Task: estimate the r²SCAN+rVV10 result for hydridodimethylaluminium adsorbed on a full inhibitor layer of (dimethylamino)trimethylsilane (bound by SiMe3(NMe2) + H* → SiC3H9* + C2H7N; 2.8 per nm²) on amorphous SiO2 surface with an OH density of 4.1 nm⁻² (1.45 nm² supercell) (remark: not checked against measurements; one patch of a glass that a learned potential made; the slab has a lower form).
Answer: molecular adsorption energy (negative if bound) -0.81 eV

Q: What does transition-state theory on r²SCAN+rVV10 give for the reaction CH3O3S* + H2 → MeSO3H + H* at a full inhibitor layer of methanesulfonic acid (bound by MeSO3H → CH3SO3* + ½ H2; 5.9 per nm²) on Mo (110), bare (1.54 nm² supercell, gas pressure 10 Pa) (remark: this method missed its lab check on layers' densities and losses; a higher saddle may lie on the way; an unconfirmed saddle; the loss may only thin the layer; with estimated vibrations)?
A: The log10(net TOF / s⁻¹) at 150 °C, without competing reactions is -9.7, the log10(net TOF / s⁻¹) at 250 °C, without competing reactions is -6.3, the log10(net TOF / s⁻¹) at 350 °C, without competing reactions is -4.1 and the log10(net TOF / s⁻¹) at 450 °C, without competing reactions is -2.6.

Task: estimate the transition-state theory on HSE06-D3(BJ)//r²SCAN+rVV10 result for MoO2Cl2 adsorbed on a full inhibitor layer of butanethiol (bound by BuSH + OH* → C4H9S* + H2O; 5.8 per nm²), less one molecule per cell, on hydroxylated (0001) surface of hexagonal La2O3 with 10.0 OH groups per nm² (1.20 nm² supercell) (remark: not checked against measurements; the slab has a lower form; the surface has many forms, and lower ones may exist; with estimated vibrations).
Answer: log10 k_des (k_des in s⁻¹) for desorption of the intact molecule at 250 °C 11.5 and log10 k_des (k_des in s⁻¹) for desorption of the intact molecule at 400 °C 12.6

Task: estimate the optB88-vdW//r²SCAN+rVV10 result for the reaction O-H* + Ru(tmm)(CO)3 → O-Ru(CO)3(tmm·H)* (Ru(tmm)(CO)3 = tricarbonyl(trimethylenemethane)ruthenium) at a full inhibitor layer of acetylacetone (enol) (bound by Hacac + OH* → C5H7O2* + H2O; 2.5 per nm²), less one molecule per cell, on disordered RuO2 layer on Ru(0001), with 3.8 OH per nm² (a model of ruthenium's native oxide) (1.57 nm² cell) (remark: not checked against measurements; from a constrained structure, not a true saddle; its electronic state is in doubt; one patch of a glass that a learned potential made; the true top may be higher).
Answer: ΔE‡ relative to the separated reactants 0.11 eV and shift of the transition-state energy by the inhibitor, inhibited less uninhibited surface, each at its best site 0.30 eV

Task: estimate the RPBE//r²SCAN+rVV10 result for (2,4-dimethylpentadienyl)(ethylcyclopentadienyl)ruthenium adsorbed on Pt (111), bare (1.07 nm² supercell) (remark: not checked against measurements; its electronic state is in doubt; the adsorbed molecule has a nearly broken bond).
Answer: molecular adsorption energy (negative if bound) 0.62 eV

Task: estimate the optB88-vdW//r²SCAN+rVV10 result for the reaction Ru(tmm)(CO)3 → Ru(tmm)(CO)2* + CO (Ru(tmm)(CO)3 = tricarbonyl(trimethylenemethane)ruthenium) at a full inhibitor layer of ethanol (bound by EtOH + OH* → C2H5O* + H2O; 3.4 per nm²) on a-MoO3 surface (4.1 OH nm⁻²) representing the native oxide of molybdenum (1.46 nm² supercell) (remark: not checked against measurements; a structure isn't fully relaxed; one patch of a glass that a learned potential made).
Answer: ΔE, separated reactants → adsorbed products 0.19 eV and reaction energy including product desorption, relative to the separated reactants 0.46 eV

Task: estimate the transition-state theory on optB88-vdW//r²SCAN+rVV10 result for the reaction [C6H6N]* + HfCp2Me2 → Me* + [C6H6N]Hf(C5H5)2Me* (HfCp2Me2 = bis(cyclopentadienyl)dimethylhafnium) at a full inhibitor layer of aniline (bound by aniline → C6H6N* + ½ H2; 1.9 per nm²), less one molecule per cell, on Ru (0001), bare (1.57 nm² supercell, gas pressure 10 Pa) (remark: not checked against measurements; from a constrained structure, not a true saddle; the product can fall back, so it assumes a further step that takes 1 s; with estimated vibrations).
Answer: log10(net TOF / s⁻¹) at 150 °C, without competing reactions 4.0, log10(net TOF / s⁻¹) at 250 °C, without competing reactions 1.8 and log10(net TOF / s⁻¹) at 350 °C, without competing reactions -0.8

Q: What does ωB97M-V//r²SCAN+rVV10 give for the reaction Si-H* + Hf(NEtMe)4 → Si-Hf(NEtMe)3* + HNEtMe (Hf(NEtMe)4 = tetrakis(ethylmethylamido)hafnium) on Si(100)-(2×1), with one OH and one H on each dimer, and every OH on the same side of the row (1.18 nm² cell) (remark: r2SCAN+rVV10 missed its lab check on barriers; crowded by its periodic images)?
A: The activation energy Ea referenced to the adsorbed state is 1.24 eV and the ΔE‡ relative to the separated reactants is -0.10 eV.

Task: estimate the r²SCAN+rVV10 result for H2 adsorbed on TiN(111), with a full layer of O in the places of the next N, and H on one O in three, carrying the product of O-H* + RuCpEt(CO)2 → O-RuEt(CO)2* + CpH (0.93 nm² supercell) (remark: the precursor's own reaction is doubtful).
Answer: shift in the slab cell's dipole moment caused by adsorption (positive end towards vacuum counted as positive) 0.00 e Å, work function change ΔΦ on adsorption -0.01 eV, zero-point energy correction to the adsorption energy 0.06 eV and harmonic adsorption entropy at 250 °C and 1 bar -78 J/(mol K)

Task: estimate the HSE06-D3(BJ)//r²SCAN+rVV10 result for the reaction Ru(EtCp)2 → Ru(EtCp)* + EtCp* (Ru(EtCp)2 = bis(ethylcyclopentadienyl)ruthenium) at a full inhibitor layer of aniline (bound by aniline → C6H6N* + H*; 2.7 per nm²), less one molecule per cell, on clean a-Al2O3 surface (1.11 nm² supercell) (remark: not checked against measurements; an unconfirmed saddle; crowded by its periodic images; one patch of a glass that a learned potential made).
Answer: activation energy Ea referenced to the adsorbed state 4.25 eV

Q: What does transition-state theory on r²SCAN+rVV10 (no better than guessing on published processes) give for the initial uptake of bis(cyclopentadienyl)nickel with no inhibitor on clean Ru(0001) compared with amorphous SiO2 with an OH density of 4.1 nm⁻² (10 Pa precursor partial pressure) (remark: this method missed its lab check on sticking probabilities; first steps on ideal surfaces, not a film's selectivity; one patch of a glass that a learned potential made; the slab has a lower form; this approach missed its lab check on selectivity; uptake on Ru(0001) may be too high)?
A: The orders of magnitude by which uptake on Ru(0001) is faster than on SiO2 at 150 °C is 6.2, the orders of magnitude by which uptake on Ru(0001) is faster than on SiO2 at 250 °C is 5.8 and the orders of magnitude by which uptake on Ru(0001) is faster than on SiO2 at 350 °C is 5.4.

Q: What does optB88-vdW//r²SCAN+rVV10 give for the reaction MoO2Br2 → MoO2Br* + Br* at a full inhibitor layer of bis(dimethylamino)dimethylsilane (bound by SiMe2(NMe2)2 → SiC4H12N* + C2H6N*; 1.3 per nm²), less one molecule per cell, on bare W(110) (1.48 nm² cell) (remark: not checked against measurements; other bonds change too)?
A: The ΔE, separated reactants → adsorbed products is -4.68 eV.

Q: What does transition-state theory on rev-vdW-DF2//r²SCAN+rVV10 give for the reaction Si-H* + Hf(MeCp)2Me(OMe) → Si-Me* + HfH(MeCp)2(OMe) (Hf(MeCp)2Me(OMe) = methoxo(methyl)bis(methylcyclopentadienyl)hafnium) on H-terminated 4H-SiC(0001) (one H per surface Si atom) (0.98 nm² supercell, gas pressure 10 Pa) (remark: this method missed its lab check on sticking probabilities; a lower path may exist; on the hexagonally stacked one of this polytype's two terraces; with estimated vibrations)?
A: The log10(net TOF / s⁻¹) at 150 °C, without competing reactions is -28.1, the log10(net TOF / s⁻¹) at 250 °C, without competing reactions is -23.5, the log10(net TOF / s⁻¹) at 350 °C, without competing reactions is -20.4 and the log10(net TOF / s⁻¹) at 450 °C, without competing reactions is -18.2.

Q: What does rev-vdW-DF2//r²SCAN+rVV10 give for the reaction HfCl4 → HfCl3* + Cl* at a full inhibitor layer of 1,3-dimethylimidazol-2-ylidene (bound by IMe + H* → C5H9N2*; 0.8 per nm²) on amorphous HfO2 surface with an OH density of 6.7 nm⁻² (1.19 nm² supercell) (remark: not checked against measurements; in the adsorbed product the ligand only bridges to the surface; one patch of a glass that a learned potential made)?
A: The ΔE, separated reactants → adsorbed products is -2.52 eV.

Q: What does transition-state theory on optB88-vdW//r²SCAN+rVV10 give for the reaction Ru(C6H6)* + H2 → RuH(C6H6·H)* on hydroxylated monoclinic ZrO2(-111), with 4.5 bridging OH per nm², carrying the product of Ru(C6H6)(chd) → Ru(C6H6)* + chd (1.33 nm² cell, gas at 10 Pa) (remark: not checked against measurements; a lower path may exist; the path runs on past a lower product; with estimated vibrations)?
A: The common logarithm of the rate coefficient for the reverse process (per second) at 250 °C is 11.0.

Q: What does transition-state theory on optB88-vdW//r²SCAN+rVV10 give for the reaction O-H* + HfCl4 → O-HfCl3* + HCl at a full inhibitor layer of ethanol (bound by EtOH + OH* → C2H5O* + H2O; 5.6 per nm²), less one molecule per cell, on Cu2O(100) surface bearing 5.6 bridging OH groups per nm², representing the native oxide of copper (1.43 nm² supercell, gas pressure 10 Pa) (remark: not checked against measurements; with estimated vibrations)?
A: The Arrhenius Ea of the reaction from the adsorbed state at 250 °C is 0.81 eV, the common logarithm of the rate coefficient for the reverse process (per second) at 250 °C is 9.1 and the log10 of the probability of reaction per gas-surface collision at 250 °C is -3.5.